Calculated properties

compound & symmetry & system & method & mean distance to the closest neighbouring atom [Å] & average distance from the Zn site to its 12 nearest neighbors [Å] \\
\hline
AgZnNiPd & No. 8 & fixed PdNiAuAg cell & PBE & 2.712 & 2.811 \\